DFT results

tetragonal Pu2Rh2In (No. 127) by DFT-PBEsol => net magnetization 1.96 μB/atom
tetragonal Mn2HgS2Te (No. 119) by DFT (LDA) (remark: not the ground state) => net magnetization 1.57 μB/atom
trigonal Rh5Co7 (No. 156) by DFT-PBEsol => net magnetization 1.19 μB/atom
monoclinic SrCaIrGaO6 (No. 8) by DFT-HSE06 => net magnetization 0.20 μB/atom
tetragonal Y2IrCo (No. 123) by WC => net magnetization 0.12 μB/atom
orthorhombic In2CuMnS4 (No. 42) by DFT-HSE06 => net magnetization 0.55 μB/atom
cubic VReFe4 (No. 216) by SCAN (remark: doubtful) => net magnetization 1.39 μB/atom
tetragonal CrCoPt2 (No. 123), +4.5% biaxial strain in the (001) plane by HSE12s (remark: doubtful: it relaxed to a cell whose proportions differ from the given one's by over 8%) => net magnetization 1.72 μB/atom
cubic MnPtCuAl (No. 216), spins parallel by vdW-DF2 => net magnetization 0.95 μB/atom
orthorhombic Sr4TiCoO8 (No. 65), at 12 GPa by DFT-HSE06 => net magnetization 0.07 μB/atom
cubic vanadium disulfide (No. 227) by DFT-r2SCAN => net magnetization 0.33 μB/atom
triclinic AuFeClBr3 (No. 1) by rev-vdW-DF2 => net magnetization 0.00 μB/atom